(11-20) GaInSb2 surface (#156), 6.8 Å film / PBE / calculated band gap 0.56 eV; vs expt.: bulk Ga0.5In0.5Sb (alloy, F-43m): band gap = 0.43 eV
AlIn3 (#221) / PBEsol (remark: doubtful) / density of states within about 0.4 eV of the Fermi level 0.482 states/eV per atom
(11-20) Si3GeSn2 surface (#156), 6.2 Å film, hydrogen-capped / PBEsol / electron affinity 3.32 eV
(001) MgGeO2 surface (#62), 5.0 Å film / r2SCAN / ionization energy 6.23 eV
CdGa2SnO6 (#164), neutral Ga monovacancy, 30-atom cell, from the pure elements / PBEsol / formation energy 7.14 eV
(111) fcc cobalt surface, 18.0 Å film / PBEsol / density of states within about 0.2 eV of the Fermi level 1.063 states/eV per atom / spin polarisation near the Fermi level -70.49 % / largest spin moment on one atom 1.755 μB
tantalum (#229) / vdW-DF-cx / density of states within about 0.4 eV of the Fermi level 1.287 states/eV per atom
(110) B2 iron rhodium surface, 8.4 Å film / RPBE (remark: doubtful: it includes the strain energy of another functional's geometry) / surface energy 1.79 J/m2
ZrTi2N3 (Immm) / PBEsol / volume 10.2 Å³/atom
(110) Si2CGe surface (#122), 3.5 Å film / HSE03 / calculated band gap 1.12 eV
Si4Ge3Sn (#156), As incorporated on the Sn sublattice, 1 in 4 / PBEsol / substitution energy 0.02 eV
ScSbSeTe2 (R3m), sheet, 1 layer / LAK (remark: doubtful: it includes the strain energy of another functional's geometry) / formation energy -0.63 eV/atom